DFT results

ωB97M-V/C-PCM//B3LYP-D4 run on aqueous Zr–N bond scission via acid hydrolysis with H3O⁺ in a Zr(OH)3-NHZr(OH)3 cluster representing the oxidized surface of zirconium nitride, reactants plus 3 explicit H2O, etchant conc. 1 M, hydrolysis route (remark: this method missed its lab check; no saddle was found, so a constrained structure stands in for it; includes the metal's uptake of water; the metal may hold too few waters; forms with a further bridge, which can be much lower, were left out) finished: activation free energy ΔG‡ for breaking the Zr-N bond at 25 °C (referenced to infinitely separated reactants) = -145.7 kJ/mol
ωB97M-V/C-PCM//B3LYP-D4 run on aqueous oxidation of the Si-H bond of Si(SiH3)3-H (a cluster model of silicon) by H2O2 with HCl, concerted oxidation pathway, 3 extra explicit waters, 1 mol L⁻¹ pre-associated etchant (remark: this method missed its lab check; probably too high, as this functional overestimates saddles with a long O-O bond) finished: Gibbs energy of the transition state relative to the separated reactants (Si-O forms, H-O forms, Si-H breaks, O-O breaks and H transfer, 25 °C) = 138.7 kJ/mol
ωB97M-V/SMD//B3LYP-D4 run on the aqueous oxidation of the Ge-H bond of Ge(GeH3)2(OH)-H (a cluster model of germanium) by HO2⁻, 3 further explicit waters, etchant at 1 mol/L, one-step oxidation (remark: this method missed its lab check; probably too high, as this functional overestimates saddles with a long O-O bond) finished: Gibbs free energy of activation relative to the separated reactants at 25 °C (Ge–O and H–O forming, Ge–H and O–O breaking, 2 H transferred) = 128.9 kJ/mol
ωB97M-V/C-PCM//B3LYP-D4 run on HO2⁻-mediated Ge–H bond oxidation of the SiGe model cluster Ge(SiH3)(OH)2–H in aqueous solution, microsolvated by 3 additional waters, 1 mol/L etchant, concerted oxidation (remark: this method missed its lab check; probably too high, as this functional overestimates saddles with a long O-O bond) finished: free energy of activation (ΔG‡) measured from the separate reactants for rupture of the Ge-H and O-O bonds to give new Ge-O and H-O bonds at 25 °C = 92.5 kJ/mol
r2SCAN-D4/SMD//B3LYP-D4 run on aqueous cleavage of the Sn-O bond of Sn(CH3)(OH)2-OSn(OH)2CH3 (a cluster model of a tin-oxo resist) by water (helped by NH3), reactants plus 3 explicit H2O, etchant conc. 1 M, hydrolysis route (remark: this method missed its lab check; no saddle was found, so a constrained structure stands in for it; includes the metal's uptake of water; the metal may hold too few waters; forms with a further bridge, which can be much lower, were left out) finished: activation free energy ΔG‡ for breaking the Sn-O bond at 25 °C (referenced to infinitely separated reactants) = -5.6 kJ/mol
r2SCAN-D4/SMD//B3LYP-D4 run on the aqueous cleavage of the Ge-Te bond of GeH2(OH)-TeGeH3 (a cluster model of GeTe) by HBr, 3 further explicit waters, etchant at 1 mol/L, its parts already together, direct path with no adduct (remark: this method missed its lab check; the vibrations don't confirm a saddle) finished: activation free energy with respect to the isolated reactants at 25 °C (Ge–Br formation with Ge–Te scission) = 63.3 kJ/mol
ωB97M-V/C-PCM//B3LYP-D4 run on oxidation of the Ge–Ge bond in the germanium cluster model GeH2(GeH3)–GeH3 by peracetic acid in aqueous solution, microsolvated by 3 additional waters, 1 mol/L etchant, concerted oxidation (remark: this method missed its lab check; probably too high, as this functional overestimates saddles with a long O-O bond) finished: Gibbs energy of the transition state relative to the separated reactants (2 Ge-O bonds form, Ge-Ge breaks and O-O breaks, 25 °C) = 168.7 kJ/mol
ωB97M-V/SMD//B3LYP-D4 run on aqueous-phase Ge–H bond breaking by F⁻ attack on a GeH(GeH3)2–H cluster representing germanium, no further explicit waters, etchant at 1 mol/L, direct path with no adduct (remark: this method missed its lab check; no saddle was found, so a constrained structure stands in for it; in ωB97M-V/SMD it lies below a neighboring minimum, so is no barrier from that side; with so few waters the separated reactants lie too high, so the etchant seems too reactive) finished: activation free energy with respect to the isolated reactants at 25 °C (Ge–F formation with Ge–H scission) = 110.2 kJ/mol
ωB97M-V/C-PCM//B3LYP-D4 run on aqueous-phase oxidation of the Ge-H bond in the GeH(GeH3)2-H cluster model of Ge by the HO2⁻ anion, microsolvated by 3 additional waters, 1 mol/L etchant, concerted oxidation (remark: this method missed its lab check; probably too high, as this functional overestimates saddles with a long O-O bond) finished: free energy of activation (ΔG‡) measured from the separate reactants for rupture of the Ge-H and O-O bonds to give new Ge-O and H-O bonds at 25 °C = 142.2 kJ/mol
ωB97M-V/C-PCM//B3LYP-D4 run on oxidation in water of the germanium–hydrogen bond of GeH(GeH3)2-H, a cluster representing germanium, by H2O2, microsolvated by 6 additional waters, 1 mol/L etchant, concerted oxidation (remark: this method missed its lab check; probably too high, as this functional overestimates saddles with a long O-O bond) finished: Gibbs energy of the transition state relative to the separated reactants (Ge-O forms, H-O forms, Ge-H breaks, O-O breaks and H transfer, 25 °C) = 181.4 kJ/mol
ωB97M-V/SMD//B3LYP-D4 run on wet-chemical step in which aqueous HF2⁻ breaks the Si-Cl bond on post-halogen-etch silicon (modeled as the cluster Si(SiH3)3-Cl), adduct-free direct pathway, 1 M etchant, 3 added explicit waters (remark: this method missed its lab check; no saddle was found, so a constrained structure stands in for it) finished: activation free energy with respect to the isolated reactants at 25 °C (Si–F formation with Si–Cl scission) = 56.3 kJ/mol
ωB97M-V/C-PCM//B3LYP-D4 run on aqueous cleavage of the Sn-O bond of Sn(CH3)(OH)2-OSn(OH)2CH3 (a cluster model of a tin-oxo resist) by OH⁻, reactants plus 3 explicit H2O, etchant conc. 1 M, hydrolysis route (remark: this method missed its lab check; no saddle was found, so a constrained structure stands in for it; includes the metal's uptake of water; the metal may hold too few waters; forms with a further bridge, which can be much lower, were left out) finished: activation free energy ΔG‡ for breaking the Sn-O bond at 25 °C (referenced to infinitely separated reactants) = -37.9 kJ/mol